Calculated properties

* Al3B5C (Amm2): SevenNet-0 (machine-learned potential) mean atomic volume 9.1 Å³/atom